Calculated properties

Calculations on Gd_In in c-indium oxide (at the 24d position, 6 × O at ⟨d⟩ = 2.19 Å) with r²SCAN (remark: this charge state isn't settled) yield a Bader charge of the Gd atom (defect charge +2) of 2.16 e.